First-principles data

According to r2SCAN+rVV10, a substitutional Ag impurity at the Mg site (Ag_Mg) in MgMnP (space group #129) (1 out of 8) has a density of states within about 0.4 eV of the Fermi level of 0.367 states/eV per atom, a spin polarisation near the Fermi level of 23.23 %, a net spin moment of the cell of 18.26 μB and a largest spin moment on one atom of 2.513 μB.